Simulation summary

compound, case, theory, remark, result
cubic diamond (C), interstitial arsenic, DFT-HSE06, a lower state may be missing; a charge may not be stable; a further charge may be stable; this method missed its lab check, upper limit of the stable charge-state range 1 e
low quartz (SiO2), antimony replacing silicon, DD-RSH-CAM, this method missed its lab check, upper limit of the stable charge-state range 1 e; lowest stable charge state q -3 e